First-principles data

crystal & space group & expt. & theory & result \\
\hline
Sr$_{5}$La$_{19}$Bi$_{3}$S$_{29}$ & #1 & - & DFT-r2SCAN & computed band gap 1.21 eV \\
RbKMgCl$_{4}$ & #62 & - & DFT-r2SCAN & shear modulus 4 GPa; Young's modulus 10 GPa \\
α-bismuth triborate & - & - & DFT-r2SCAN & magnetic moment 0.00 μB/atom \\
GaTeBr & #36 & GaTeBr (phase not stated): density = 4.83 g/cm³ & HSE06+D3 & computed least direct gap 3.07 eV; density 5.17 g/cm³ \\